According to Stillinger-Weber (force field), Zn₈S₅Se₃ (P3m1, #156) (-1% uniaxial strain along [1-100]) has an atomic volume of 20.9 Å³ per atom.
At the DFT-PBEsol level, SiGe (Pmna, #53) (-2% biaxial strain in the (001) plane) shows an atomic volume of 20.9 Å³ per atom.
At the PBE+D3(BJ) level, SnSi₄C₅ (P3m1, #156) (+1.5% biaxial strain in the (11-20) plane) shows a computed smallest valence-to-conduction band gap at the same k-point of 2.122 eV.
At the DFT-PBEsol level, cubic CuTi₂S₄ (remark: doubtful) shows an average DOS within approximately ±0.4 eV of the Fermi level of 0.470 states/eV per atom.
At the SevenNet-l3i5 (machine-learned potential) level, KSbP₂ (Fd-3m, #227) shows an E_f of 0.57 eV per atom.
According to DFT-PBEsol, PbZr₃O₄H₆ (Fm-3m, #225) (at 12 GPa) has a hole effective mass m_h* harmonically averaged over directions of 1.014 m0.
According to DFT (LDA), CSi2O6 (C2) has a m_e* of 0.54 m0.
At the MACE-MPA-0 (machine-learned potential) level, MgSnN₂ (P3m1, #156) shows an atomic volume of 14.5 Å³ per atom.
At the DFT-r2SCAN level, MgCdSeTe (Pmm2, #25) (on the lattice of MgZnSeTe) shows a computed smallest valence-to-conduction band gap at the same k-point of 1.988 eV.
According to DFT-r2SCAN, SrAl₂TiO₆ (R32, #155) has an atomic volume of 10.1 Å³ per atom.
According to DFT-r2SCAN, SrZrNi₄P₄ (C2/m, #12) (-1.5% biaxial strain in the (100) plane) has an average DOS within approximately ±0.2 eV of the Fermi level of 0.298 states/eV per atom.
According to DFT-PBEsol, InAl₃O₆ (R-3, #148) (on the lattice of GaAl3O6) has a minimum optical phonon frequency ω_min at the Γ point (imaginary modes negative) of 120.3 1/cm, a relative permittivity ε_r (electronic contribution, averaged over directions) of 3.416, a long-wavelength index of refraction (isotropic average) of 1.848 and a signed birefringence (n_ε − n_ω) of -0.086.
At the revTPSS level, Pd₆Si₂Ge (P-62c, #190) shows a computed band gap of 0.00 eV.
According to HSE06@PBE, a free-standing 2D crystal of InSe has an ionization potential of 6.40 eV.
According to PET-OMat-S (machine-learned potential), Si4GeSn3 (Cm) (remark: without LO-TO splitting) has a highest phonon wavenumber at q = 0 (without LO–TO splitting) of 452 1/cm.
At the DFT-PBEsol level, MgZnSi2O6 (Cm) (+1.5% biaxial strain in the (100) plane) shows an elastic strain energy of 4.218 meV per atom and an average in-plane stress (tensile positive) of 4.502 GPa.
At the DFT-PBE level, HfSSe (P3m1, #156) (-1.5% uniaxial strain along [1-100]) shows a computed band gap of 0.36 eV.
According to DFT-PBEsol, Fe₃Co (Imm2, #44) (remark: doubtful) has an average DOS within approximately ±0.2 eV of the Fermi level of 1.417 states/eV per atom and a ⟨v_F⟩ of 2.709 10⁵ m/s.
According to PET-OMat-S (machine-learned potential), MoTa2 (P-3m1) has an elastic stiffness constant C44 of 69.80 GPa, a polycrystalline Poisson's ratio ν (Hill average) of 0.368, a longitudinal wave speed c_L in a polycrystal of 4.444 km/s, a v_t (polycrystal) of 2.030 km/s and a Debye temperature from elastic constants of 263.1 K.
According to PBE0, rutile (TiO₂) has a computed smallest valence-to-conduction band gap at the same k-point of 4.186 eV. Experiment gives it a smallest direct gap of 3.2 eV (rutile).
According to mBJ, Sc₃In₃AlN₇ (Cm, #8) (+2% biaxial strain in the (001) plane) has a m_e* of 0.65 m0.
According to PET-OMat-S (machine-learned potential), Ca₂MgNiO₆ (P4/mmm, #123) (remark: without LO-TO splitting) has a highest phonon wavenumber at q = 0 (without LO–TO splitting) of 715 1/cm.
At the WC level, L12 Pt₃Fe (Pm-3m, #221) (remark: not the ground state) shows an average DOS within approximately ±0.2 eV of the Fermi level of 1.061 states/eV per atom, a ⟨v_F⟩ of 3.266 10⁵ m/s, a spin polarization near E_F of -35.90 % and a maximum local spin moment of 3.324 μB. In experiments on Pt3Fe (Pm-3m), the ordered moment is 3.3 μB (Cu3Au type, for Fe, atomically ordered, neutron diffraction).
At the vdW-DF-cx level, Cu4Zn (P-6m2) (+3.6% shear strain between [0001] and [11-20]) shows an average DOS within approximately ±0.2 eV of the Fermi level of 0.295 states/eV per atom.